Q: What does PBE give for GaAlP2 [P3m1] (P3m1 order with 50% unlike pairs)?
A: The volume per atom is 20.9 Å^3/atom.

Task: estimate the PBE result for InAg3O2 [Pmma, no. 51].
Answer: volume per atom 20.0 Å^3/atom

Q: What does PBEsol give for VNbN2 [P321, no. 150]?
A: The volume per atom is 10.2 Å^3/atom.

Task: estimate the PBE+D3(BJ) result for SnZnO2 [P4mm, no. 99].
Answer: volume per atom 16.8 Å^3/atom

Q: What does r²SCAN give for WCu5 [R-3c]?
A: The volume per atom is 12.4 Å^3/atom.

Q: What does PET-OMat-S (machine-learned potential) give for rock-salt magnesium selenide [Fm-3m, no. 225]?
A: The volume per atom is 20.9 Å^3/atom.

Q: What does PBE give for SnSi4Ge5 [I-4m2, no. 119] (+1.5% biaxial strain in the (001) plane)?
A: The volume per atom is 23.8 Å^3/atom.

Q: What does r²SCAN+SOC give for BaCaTi2O6 [P4/mmm, no. 123] (+2% uniaxial strain along [001])?
A: The volume per atom is 12.2 Å^3/atom.

Q: What does PET-OMAD-S+D3(BJ) (machine-learned potential) give for Rb2NaBiCl6 [P4/mmm, no. 123] (+2% biaxial strain in the (001) plane)?
A: The volume per atom is 31.8 Å^3/atom.

Task: estimate the PET-OMAD-S+D3(BJ) (machine-learned potential) result for Hg5SSe2Te2 [Imm2, no. 44].
Answer: volume per atom 29.3 Å^3/atom

Q: What does PET-MAD-S 1.6 (machine-learned potential) give for Ta3VO10 [Pm, no. 6]?
A: The volume per atom is 13.4 Å^3/atom.

Task: estimate the PBE result for Na5LiS6 [Amm2, no. 38].
Answer: volume per atom 22.0 Å^3/atom